Compound  Symmetry  Method  Result
Ba2GaTaO6  R-3m  r2SCAN shifted to the HSE06 gap  index of refraction at 589 nm for light polarized perpendicular to the c-axis 2.05; refractive index at 589 nm for light polarized along c 2.07
monoclinic C17H40N8O10  C2, no. 5  r2SCAN+rVV10  electron effective mass m* 7.40 m_e
hexagonal Y6SnSb2  P-62m, no. 189  r2SCAN+rVV10  tin electric field gradient (V_zz) -12.4 ×10²¹ V/m²; η_Q(Sn) 0.03; antimony electric field gradient (V_zz) 1.62 ×10²¹ V/m²; η_Q(Sb) 0.75; absolute value of eQV_zz/h at the antimony nucleus 21.2 MHz; highest Sb NQR frequency 5.85 MHz
Ba2AuP  R3m  r2SCAN+rVV10  in-plane electron effective mass m*_ab 0.43 m_e; c-axis electron effective mass 0.60 m_e
trigonal Ra3As2S8  P-3m1, no. 164  r2SCAN+rVV10 shifted to the HSE06 gap  index of refraction at 589 nm for light polarized perpendicular to the c-axis 2.34; refractive index at 589 nm for light polarized along c 2.36
cubic Mo4Fe25  I-43m, no. 217  DFT-r2SCAN  magnetization 1.99 T; spin polarization at the Fermi level -43 %
orthorhombic La2GeO2S3  Pnma, no. 62  DFT-r2SCAN  m_h* along a 0.91 m_e; c-axis hole effective mass 1.2 m_e; m*_h,b 1.6 m_e
tetragonal La4YS5  I4/m, no. 87  DFT-r2SCAN  ρ × λ (worst axis) 14.0 ×10⁻¹⁶ Ω m²